Simulation summary

RPBE//rev-vdW-DF2 predicts that MoO2Cl2* + Si* → MoO2Cl* + SiCl* on Mo(321) has an activation energy relative to the separately adsorbed reactants of 0.98 eV.

optB88-vdW//rev-vdW-DF2 gives the reaction hfac* + O* → CF3C(O)CC(CF3)O* + OH* on Ru(0001) (hfac: hexafluoroacetylacetonate) (remark: the same calculation in rev-vdW-DF2 missed its lab check; a much lower path may exist) an activation energy relative to the separately adsorbed reactants of 1.90 eV.

r2SCAN+rVV10//rev-vdW-DF2 predicts that the reaction of adsorbed Al(CH3)3Cl with adsorbed Rh(CO)2 to form adsorbed Al(CH3)2Cl and Rh(CH3)(CO)2 on Rh(111) (remark: the same calculation in rev-vdW-DF2 missed its lab check; a pose with a barely broken bond is lower; the barrier may be too low, as DFT didn't follow the whole path; only an estimate, as no saddle converged; the slab's lower magnetic state isn't used) has an activation energy relative to the separately adsorbed reactants of 0.22 eV.

r2SCAN+rVV10//rev-vdW-DF2 gives the reaction Ir(EtCp)(chd)* + O* → Ir(cyclo[CH2CHCHCHCHCH])(EtCp)* + OH* on Ir(111) (chd: 1,3-cyclohexadiene) (remark: the same calculation in rev-vdW-DF2 missed its lab check) an activation energy relative to the separately adsorbed reactants of 1.52 eV.